Simulation summary

With rev-vdW-DF2//r2SCAN+rVV10, we obtain for the etch step (*O)SiF3 + F(g) → *O• + SiF4(g) (F• breaking the last Si-O back bond, from the Si side; once the site has reacted with 2 HF) on α-cristobalite SiO₂(101) at a surface fluorine density of 4.9 nm⁻² (surface unit cell of 1.63 nm²) (remark: not checked against measurements) an E_ads before reaction (negative = bound) of -0.25 eV, an overall reaction energy, separated reactants to separated products of -1.04 eV, an energy change from the separated reactants to the products as adsorbed, desorption not included of -1.36 eV and an energy to desorb the gaseous product of 0.32 eV.
With RPBE//r2SCAN+rVV10, we obtain for the reaction Si-H* + Si(NMe2)4 → Si-Si(NMe2)3* + HNMe2 (ligand exchange on a hydrogen-ended surface) on Si(100)-(2×1), with one H on each dimer atom (1.18 nm² cell) (remark: not checked against measurements) an adsorption energy E_ads of the reactant (negative = exothermic) of 0.44 eV, an overall reaction energy ΔE (isolated reactants → isolated products) of 0.92 eV, a net energy change for adsorption plus surface reaction, starting from separated reactants and excluding product desorption of 1.16 eV and an energy of desorption of the volatile reaction product of -0.23 eV.